According to LAK on r2SCAN geometries, a Zn atom (bonded to 3 O and 2 H; to 4 O without the defect; 1.70 Å from the defect) at an O vacancy holding two H (charge 0; as two H on metals; the missing O was bonded to 1 In and 3 Zn; nearest metals Zn at 1.9 Å, Zn at 2.1 Å, Zn at 2.2 Å, In at 2.3 Å and Zn at 3.0 Å) in amorphous In-Zn oxide (In:Zn = 1:3) (remark: such values missed their lab check; a learned potential made the glass) has a nuclear quadrupole coupling constant C_Q of ⁶⁷Zn of -18.6 MHz.

According to HSE06 on r2SCAN geometries, a Zn atom (bonded to 4 O; 3.69 Å from the defect) at an O vacancy holding two H (charge +2; as one H on metal and a hydroxyl; the missing O was bonded to 1 In, 1 Ga and 2 Zn; nearest metals Ga at 1.9 Å, Zn at 2.0 Å, Zn at 2.2 Å, In at 3.1 Å and Ga at 3.5 Å) in amorphous In-Ga-Zn-O (In:Ga:Zn = 1:3:6) (remark: such values missed their lab check; a learned potential made the glass) has a nuclear quadrupole coupling constant C_Q of ⁶⁷Zn of 18.6 MHz.

According to LAK on r2SCAN geometries, a Zn atom (bonded to 4 O; 3.94 Å from the defect) at interstitial H (charge -1; as a hydroxyl; nearest metals Ga at 2.5 Å, Zn at 2.8 Å, In at 2.9 Å, Ga at 3.0 Å and Zn at 3.3 Å) in amorphous In-Ga-Zn-O (In:Ga:Zn = 1:1:2) (remark: such values missed their lab check; a learned potential made the glass; metals trap two of the electrons, and in HSE06 such forms are almost never as stable as charge +1; includes a lasting rearrangement of the glass) has a nuclear quadrupole coupling constant C_Q of ⁶⁷Zn of -29.4 MHz.

At the HSE06 on r2SCAN geometries level, a Zn atom (with a share of the trapped electrons; neighbours O at 1.94, 1.99 and 1.99 Å; nearest metal In at 2.58 Å; 2.2 Å from the defect) at an O vacancy holding one H (charge -1; as H on metal; the missing O was bonded to 1 In and 3 Zn; nearest metals In at 1.4 Å, Zn at 2.2 Å, Zn at 2.4 Å, Zn at 3.0 Å and In at 3.2 Å) in amorphous form of InGaZnO4 (remark: such values missed their lab check; a learned potential made the glass; metals trap two of the electrons, and in HSE06 such forms are almost never as stable as charge +1; includes a lasting rearrangement of the glass) shows a nuclear quadrupole coupling constant C_Q of ⁶⁷Zn of 11.5 MHz and an EFG asymmetry parameter η of 0.40.

According to HSE06 on r2SCAN geometries, a Zn atom (bonded to 4 O at 1.94 to 2.02 Å) in amorphous ternary oxide containing gallium and zinc in a mole ratio of 1 to 5 (defect-free, quenched sample 1) (remark: such values missed their lab check; a learned potential made the glass) has a nuclear quadrupole coupling constant C_Q of ⁶⁷Zn of -13.6 MHz.

According to LAK on r2SCAN geometries, a Zn atom (bonded to 4 O at 1.88 to 2.07 Å) in amorphous In-Ga-Zn oxide (In:Ga:Zn = 5:1:6) (defect-free, quenched sample 4) (remark: such values missed their lab check; a learned potential made the glass) has a nuclear quadrupole coupling constant C_Q of ⁶⁷Zn of -26.3 MHz.

At the LAK on r2SCAN geometries level, a Zn atom (bonded to 4 O; 2.71 Å from the defect) at an O vacancy (charge +2; the missing O was bonded to 2 In and 2 Zn; nearest metals Zn at 2.2 Å, In at 2.4 Å, In at 2.5 Å, Zn at 2.7 Å and Ga at 3.4 Å) in amorphous In-Ga-Zn-O (In:Ga:Zn = 3:1:1) (remark: such values missed their lab check; a learned potential made the glass) shows a nuclear quadrupole coupling constant C_Q of ⁶⁷Zn of 27.7 MHz.

At the DFT-r2SCAN level, a Zn atom (bonded to 4 O; 3.07 Å from the defect) at interstitial H (charge -1; as H on metal; nearest metals In at 1.9 Å, In at 2.0 Å, Zn at 3.1 Å, Zn at 3.3 Å and Zn at 3.5 Å) in amorphous In-Ga-Zn-O (In:Ga:Zn = 2:1:2) (remark: such values missed their lab check; a learned potential made the glass; usually not the lowest form at this charge; includes a lasting rearrangement of the glass) shows a nuclear quadrupole coupling constant C_Q of ⁶⁷Zn of -22.8 MHz and an EFG asymmetry parameter η of 0.29.